Simulation summary

Compound & Symmetry & System & Functional & Remark & Result \\
\hline
MoTe2 & - & As substituting for Te in a sheet, 12.5% As & DFT-PBE & doubtful: the moment doesn't fit the electron count, so bands are partly filled on this k-mesh & theoretical largest E$_g$ near the Fermi energy 0.764 eV; theoretical E$_{LUMO}$ − E$_{HOMO}$ 0.000 eV \\
CaPd2Ge2 & I4/mmm & Hf substituting for Ca, 1 in 5 & DFT-r2SCAN & - & density of states within about 0.4 eV of the Fermi energy 0.493 states/eV per atom \\
Ba$_2$NbO$_6$Y & - & (110)-oriented slab, t ≈ 9 Å, outermost O atoms replaced with Te & DFT-PBEsol & - & mean nearest-neighbour distance 2.286 Å; vertical distance between the top and bottom atoms 10.67 Å; first-neighbor distance from a substitutional site to the film's host atoms 2.792 Å \\
A15 AuZr$_3$ & - & Ag atom occupying an Au lattice site, sublattice concentration 1/8 & DFT-PBEsol & - & density of states within about 0.4 eV of the Fermi energy 0.976 states/eV per atom \\
InAlO3 & P63/mmc & (10-10) surface, 11.3 Å film & DFT-PBEsol & - & mean nearest-neighbour distance 1.912 Å; z$_{max}$ − z$_{min}$ of the slab's atomic positions 10.53 Å; minimum distance between any two atoms 1.751 Å \\
LiCoAs & P4/nmm & - & WC & - & density of states within about 0.2 eV of the Fermi energy 0.779 states/eV per atom \\
HfZrN2 & P4/mmm & F substituting for N (next to 2 Hf and 4 Zr), under +1% of biaxial strain in the (001) plane, 1 in 16 & DFT-PBEsol & - & ΔE$_{sub}$ 0.63 eV \\
Fe$_3$NiSi$_2$ & Amm2 & - & DFT-PBE & doubtful: it includes the strain energy of another functional's geometry & Fe$_2$Si–Ni$_2$Si mixing energy (I4/mmm endmembers as reference) 31.28 meV/atom \\